{"compound": "orthorhombic Ga3AsBi2(010) surface", "space_group": "Imm2", "system": "film thickness 19.4 Å", "method": "PBE+D4", "remark": "doubtful: it includes the strain energy of another functional's geometry", "surface energy [J/m2]": 0.5}
{"compound": "ZnSiN2", "space_group": "P3m1", "system": "(11-20) surface, 7.7 Å film", "method": "SevenNet-l3i5 (machine-learned potential)", "surface energy [J/m2]": 1.0}
{"compound": "rhombohedral Ca2N (dicalcium nitride)", "space_group": "R-3m", "system": "(11-20) slab, film thickness 3.6 Å", "method": "PET-OMAD-S (machine-learned potential)", "surface energy [J/m2]": 0.5}
{"compound": "cubic HfIr3(111) surface", "space_group": "Pm-3m", "system": "film thickness 6.8 Å", "method": "DFT (PBEsol)", "surface energy [J/m2]": 2.8}